Simulation summary

ordered In0.5Al0.5N (I-42d), (001) plane strained biaxially by +3.6%, remaining dimensions unchanged; WC; computed Eg: 1.03 eV [measured: In0.5Al0.5N (alloy, wurtzite, P63mc): optical gap = 2.56 eV (film, sputtered on sapphire, degenerate n-type 10^20-10^21 cm-3, Burstein-Moss shifted)]
NbWO4 (P-6m2); r²SCAN; DOS within ~0.2 eV of EF: 0.416 states/eV per atom
Cs2Ge2Cl3Br3 (P-4m2); HSE06@PBE; computed Eg: 0.97 eV
BeZnO2 (P3m1), -1.5% biaxial strain parallel to (0001); GGA-PBE; computed minimum direct band gap: 2.077 eV
SbAsP2 (P1); PBE+D3(BJ); atomic volume: 21.3 Å^3/atom
rock-salt HgTe (Fm-3m); GGA-PBEsol; density: 10.07 g/cm³; average nearest-neighbor distance: 3.002 angstrom; a-axis length: 6.005 angstrom; average nearest-neighbor distance at the 6-coordinate Hg site: 3.002 angstrom [measured: HgTe (F-43m): density = 8.17 g/cm³]
ordered Si0.375Ge0.625 (P-43m); GFN1-xTB (tight binding); bulk modulus: 74 GPa
SnZrSe4 (I-4); RPBE (remark: doubtful: it includes the strain energy of another functional's geometry); enthalpy of formation: -0.63 eV/atom
CdSnSi2O7 (C2); r²SCAN; average electron effective mass: 0.38 m0
CoTe (P63/mmc), at 1 GPa; GGA-PBE; DOS within ~0.2 eV of EF: 0.789 states/eV per atom; average vF: 3.710 10⁵ m/s
dhcp aluminum (P63/mmc), initial structure: P63/mmc; PET-MAD-S 1.6 (machine-learned potential); bulk modulus: 86 GPa [measured: Al (Fm-3m): bulk modulus = 70 GPa (approximate)]
Ta2Mo3CN4 (P3m1), using the Ta2V3CN4 cell parameters; GGA-PBE; average nearest-neighbor distance: 2.138 angstrom; average nearest-neighbor distance at the 6-coordinate Mo site: 2.136 angstrom
Li16Nb2N8O (R-3); PW91; average electron effective mass: 1.05 m0
TaZn2 (Cmmm), uniaxially strained by -0.8% along [001]; PW91; computed Eg: 0.00 eV
Si3Ge2Sn (P3m1); GGA-PBEsol; DOS within ~0.2 eV of EF: 0.081 states/eV per atom
strontium hydride fluoride (F-43m), +1.5% biaxial strain parallel to (001); DFT-LDA; computed minimum direct band gap: 4.326 eV
HfZr2NbO8 (P-4m2), +1.5% biaxial strain parallel to (001); r²SCAN (remark: doubtful: the average over energy may be far from the value at the Fermi level itself, and can even change the other way); DOS within ~0.4 eV of EF: 0.246 states/eV per atom
trinickel aluminide (P4/mmm), using the Cu3Al cell parameters; DFT-LDA; net magnetic moment μ: 0.18 μ_B/atom [measured: unstrained Ni3Al (L12, Pm-3m): saturation moment per atom = 0.0575 μB]
MgMnO2 (R-3m); rigid-ion Morse (force field) (remark: not the ground state); atomic volume: 10.2 Å^3/atom
greenockite (cadmium sulfide); HSE; computed Eg: 1.96 eV [measured: band gap = 2.4 eV (295 K)]
Ge4PbC3 (P3m1); GGA-PBE; DOS within ~0.2 eV of EF: 0.212 states/eV per atom
ScInGa2O6 (R3); GGA-PBEsol; average electron effective mass: 0.29 m0
rutile SnO2 (P42/mnm), +0.75% biaxial strain in the (110) plane; GGA-PBEsol; lowest optical phonon frequency at Γ (imaginary shown as negative): 112.2 cm^-1
Pb4SSeTe2 (Pmm2), -1.6% biaxial strain parallel to (010); GGA-PBE; elastic strain energy: 6.609 meV atom⁻¹; avg. in-plane stress (+ = tension): -2.194 GPa